LaZn6Ga2 (P4/mmm) by r²SCAN -> partial DOS of La 5d states at EF per eV and La atom 0.47, partial DOS of La 4f states at EF per eV and La atom 0.11, partial DOS of Zn 3d states at EF per eV and Zn atom 0.007, partial DOS of Ga 4s states at EF per eV and Ga atom 0.085, partial DOS of Ga 4p states at EF per eV and Ga atom 0.23
Y2RhPt5 (Pbam) by r²SCAN -> partial DOS of Y 4d states at EF per eV and Y atom 0.32, partial DOS of Rh 4d states at EF per eV and Rh atom 1.55, partial DOS of Pt 5d states at EF per eV and Pt atom 0.81
Pd4Pt5 (Immm, #71) by r²SCAN -> partial DOS of Pd 4d states at EF per eV and Pd atom 1.79, partial DOS of Pt 5d states at EF per eV and Pt atom 1.77
Sc5Mg2Pt2In (P4/mbm) by r²SCAN -> partial DOS of Sc 3d states at EF per eV and Sc atom 1.00, partial DOS of Pt 5d states at EF per eV and Pt atom 0.074, partial DOS of In 5s states at EF per eV and In atom 0.018, partial DOS of In 5p states at EF per eV and In atom 0.48